Simulation summary

* HfTi3N2 (Amm2), uniaxially strained by +1% along [010]: RPBE calculated band gap 0.00 eV